DFT results

| Crystal | Symmetry | Theory | Calculated smallest direct gap [eV] |
|---|---|---|---|
| orthorhombic ordered In₀.₆Al₀.₄As | Imm2 | HSE06@PBE | 1.109 |